DFT results

compound	space group	system	functional	remark	atomic volume [Å3/atom]
CaN₄SrTi₂	P4mm, tetragonal	-	DFT-LDA	-	13.4
calcium monophosphide	P-6m2, hexagonal	-	GGA-PBEsol	-	23.4
MoO₆Ra₂Y	Fm-3m, cubic	-1.5% equibiaxial strain in (001)	HSE	-	14.7
tau-manganese aluminum	P4/mmm, tetragonal	uniaxial [100] strain of -0.5%	HISS	doubtful	16.3
Al₄As₂PSb	R3m, rhombohedral	-	SCAN	-	23.7
AlHf₄In	P-6m2, hexagonal	-	PET-OMat-S (machine-learned potential)	-	20.9
Ag₂BaS₂Se₂Sn	C2, monoclinic	+2% equibiaxial strain in (001)	r²SCAN	-	27.6
cubic perovskite calcium ferrate(IV)	-	-	rSCAN	-	10.5
CuP₂Tb	I-4m2, tetragonal	-	GGA-PBEsol	-	17.0
Ca₂CuMg₃	R-3m, rhombohedral	-	PET-OMAD-S (machine-learned potential)	-	24.4
Al₂Ni	P-3m1, trigonal	-	r²SCAN	-	13.5
HfO₄Zn₂	Fd-3m, cubic	-	vdW-DF3-opt2	-	11.7